Calculated properties

r2SCAN meta-GGA predicts that the 121Sb nuclear gamma resonance (NGR) spectrum of orthorhombic Ag<sub>2</sub>BiSbSe<sub>4</sub> [#74] has an isomer shift against InSb (Sb) of -7.62 mm/s, a quadrupole coupling (Sb) of 0.38 mm/s, a field gradient Vzz (Sb) of -0.86 ×10²¹ V/m² and a field gradient's asymmetry (Sb) of 0.34.